Calculated properties

At the SevenNet-l3i5 (machine-learned potential) level, C1 Hf1 Mo1 N1(11-20) surface in P3m1, trigonal (5.9 Å slab) shows a surface energy σ of 1.96 J m-2.

According to r2SCAN, Ce2 O3(0001) surface in P-3m1, trigonal (5.9 Å slab) (remark: doubtful: it includes the strain energy of another functional's geometry) has a surface energy σ of 0.78 J m-2.

At the PBEsol level, the (11-20) surface of ZnSiN2 in R3m (4.6 Å film) shows a surface energy σ of 1.54 J m-2.

At the PBEsol level, Cr1 Cs1 S2(11-20) surface in R-3m, rhombohedral (5.5 Å slab) shows a surface energy σ of 0.39 J m-2.